DFT results

* Zn(C2H5)F(ads) → Zn(C2H5)(ads) + F(ads) on the W(110) surface: harmonic transition-state theory on RPBE//rev-vdW-DF2 (remark: an adsorbate has partly split; no saddle, as the path falls straight to the products) log10 of the forward rate constant in s⁻¹ (200 °C) 11.9, log10 of the forward rate constant in s⁻¹ (300 °C) 12.0, log10 of the forward rate constant in s⁻¹ (400 °C) 12.0
* reaction CH2CHCCH2O* + O* → CHCHCCH2O* + OH* on the Ru(10-11) surface: RPBE//rev-vdW-DF2 (remark: not checked against measurements) reaction energy (each species adsorbed separately) 0.39 eV
* anatase TiO2 supercell of 8 formula units with 2 Ti replaced by Al and 1 O vacancy, lowest arrangement found, (101) film at +2% biaxial strain, space group P-1: r2SCAN+rVV10 (remark: not checked against measurements; for one orientation of the dopants) share of O in the valence band edge 0.95, share of Ti in the conduction band edge 0.97
* InGaZnO4 (amorphous, low density, 4.75 g/cm³), Ga atom (bonded to 4 O; 3.53 Å from the defect) at an O vacancy holding one H (charge +1; as H on metal; the missing O was bonded to 2 In and 1 Ga; nearest metals Ga at 1.8 Å, In at 2.3 Å, In at 2.7 Å, Zn at 3.2 Å and In at 3.5 Å): DFT-r2SCAN (remark: such values missed their lab check; a learned potential made the glass) quadrupole coupling C_Q of ⁷¹Ga 21.3 MHz, field-gradient asymmetry η 0.70
* decomposition of adsorbed Ni(CH2CHCH2)2 to adsorbed Ni(CH2CHCH2) and adsorbed CH2CHCH2 on Ni/Si-terminated NiSi(111): optB88-vdW//rev-vdW-DF2 (remark: the same calculation in rev-vdW-DF2 missed its lab check) activation barrier from the adsorbed reactant 0.67 eV, energy of the transition state relative to the gas-phase reactant -2.58 eV
* substitution step from [SiO(OH)3]⁻ to [Si(C2H3NO2)(OH)3]⁻ in water (C2H5NO2 consumed, H2O released), ligand, in any protonation state: acetohydroxamate: ωB97M-V/SMD//B3LYP-D4 with 12 explicit outer waters plus a DLPNO-CCSD(T) correction found without them (remark: not checked against measurements, and ωB97M-V/SMD's mean absolute error on binding constants is 1.8 log units) log10 of the equilibrium constant at 25 °C 2.0
* monoclinic HfO2 in P21/c, C on O's site next to N on O's site, charge 0, spin 1/2, on the O site with 4 Hf at a mean 2.20 Å and the O site with 3 Hf at a mean 2.08 Å, about C1 symmetry, nucleus: O with 3 Hf at 2.02 to 2.14 Å, 3.1 Å from the atom with the most spin: PBEsol on HSE06 geometries (remark: this charge is never the stable one) isotropic ¹⁷O hyperfine coupling a -3.33 MHz, axial ¹⁷O hyperfine coupling b (A∥ = a + 2b) -1.85 MHz, quadrupole coupling eQVzz/h of ¹⁷O -0.72 MHz, net spin on the atom (in its Voronoi cell) 0.018 electrons
* gadolinium-doped ZrO2, antipolar orthorhombic phase (Pbca), 6.25% of cation sites doped, 1.56% of oxygen sites vacant as compensation, in-plane cell vectors of the polar phase's (111) plane scaled by 0% biaxial strain, own orientation of lowest energy, one special quasi-random Zr30Gd2O63 cell: DFT-r2SCAN (remark: not checked against measurements) shortest edge of the pseudocubic cell 5.074 Å, middle edge of the pseudocubic cell 5.134 Å, longest edge of the pseudocubic cell 5.285 Å
* gaseous Mn(allyl)2⁻, quintet, anion of: bis(allyl)manganese: ωB97X-D3(BJ) (remark: a ground state's spin is unsure) zero-point energy 3.675 eV
* [Ni(HSO4)(H2O)5]⁺ in aqueous solution, octahedral, triplet, ligand bound by 1 sulfuryl O, protonated at sulfuryl O; ligand, in any protonation state: sulfate: ωB97M-V/SMD//B3LYP-D4 with 12 explicit outer waters total intrinsic atomic orbital charge on the outer waters 0.42 e
* amorphous Si3N4 with 4.3 NH2 and 4.3 NH per nm², reaction [C5H7O2]* + Mo(C6H6)2 → [C5H7O2]Mo(C6H6)* + C6H6 at a full inhibitor layer of acetylacetone (enol) (bound by Hacac + NH2* → C5H7O2* + NH3; 3.4 per nm²), 1.16 nm² cell, gas at 10 Pa: transition-state theory on optB88-vdW//r2SCAN+rVV10 (remark: not checked against measurements; a structure isn't fully relaxed; from a constrained structure, not a true saddle; its edge-sharing tetrahedra may be unusually reactive; one patch of a glass that a learned potential made; the slab has a lower form; the top may be a constrained point on the way into the layer; with estimated vibrations) log10 of the net rate per site in s⁻¹, ignoring competing reactions (150 °C) -10.4, log10 of the net rate per site in s⁻¹, ignoring competing reactions (250 °C) -8.5, log10 of the net rate per site in s⁻¹, ignoring competing reactions (350 °C) -7.2
* gas-phase dissociation InMe(NHtBu) → In(NHtBu) + CH3: r2SCAN-D4//ωB97X-D3(BJ) (remark: not checked against measurements) bond dissociation energy at 0 K 0.74 eV
* Hf-O bond-breaking reaction in aqueous etching of Hf silicate by the F⁻ ion (cluster model Hf(OH)3-OSi(OH)3), 3 additional explicit H₂O, etchant at 1 mol L⁻¹, path starting with binding of the new group at the metal center: ωB97M-V/C-PCM//B3LYP-D4 (remark: this method missed its lab check; the change with temperature is unreliable; the metal has fewer neighbors than in many solids, so may react far more easily than its film; the metal may hold too few waters; ωB97M-V's barriers on metals are below measured ones; forms with a further bridge, which can be much lower, were left out) log10 of the Eyring rate per bond in s⁻¹ (80 °C, 1 mol/L of etchant) 3.7
* Mg on the Co site at the Σ11 (113)[1-10] symmetric tilt grain boundary in fluorite CoSi2, solute at its minimum-energy site, area per solute 0.94 nm²: DFT-r2SCAN shortest Mg-Si distance from the solute 2.50 Å, shortest Mg-Co distance from the solute 2.60 Å, Voronoi volume of the Mg solute 14.4 Å³
* a-InGaZnO (In:Ga:Zn = 1:3:6), In atom (with a share of the trapped electrons; neighbours O at 2.19, 2.19, 2.25, 2.25 and 2.28 Å; nearest metal Zn at 3.01 Å; 3.05 Å from the defect) at interstitial H (charge -1; as a hydroxyl; nearest metals Ga at 2.3 Å, Zn at 2.4 Å, Zn at 2.7 Å, Zn at 2.8 Å and In at 3.0 Å): HSE06 ΔSCF on r2SCAN geometries (remark: not checked against measurements; a learned potential made the glass; metals trap two of the electrons, and in HSE06 such forms are almost never as stable as charge +1; without the cell's charged background, about 0.2 eV higher per unit of positive charge) core-level In 3d binding-energy shift (relative to its element's mean in the defect-free film) -0.44 eV
* 4H-silicon carbide, C-N pair (C(i)–N(i)), 4H polytype, charge +1, on the Si site with 4 C at 1.89 to 1.90 Å and the C site with 4 Si at 1.88 to 1.90 Å, atom: Si with 1 N at 1.82 Å and 3 C at 1.85 to 1.87 Å, 1.8 Å from the defect: PBEsol ΔSCF on r2SCAN geometries (remark: such values missed their lab check; the frozen core may make Si's shifts 10 to 20% too large) core-level Si 2p binding-energy shift (relative to the same site in the perfect crystal) 0.88 eV, core-level Si 2p binding-energy shift (relative to the mean over Si's sites in the perfect crystal) 0.86 eV